DFT results

Crystal; System; Method; Remark; Free-surface segregation energy from a substitutional site in bulk CoSi2 (negative if bound) (solute on the TaN fracture surface) [eV]
Mn substituting for Si at the coincidence interface of Si-terminated CoSi2(111) with N-terminated WC-type TaN(0001); one solute atom per 0.86 nm², matched at 7:12 surface cells, rotated by 10.9°, TaN strained by -2.2% and -2.2%; DFT (r2SCAN); "not checked against measurements; an idealized interface, with no sites tried inside the TaN; a lower structure may exist; the clean interface may be only metastable; the conductor would break within itself first; the fracture surfaces are metastable"; -1.06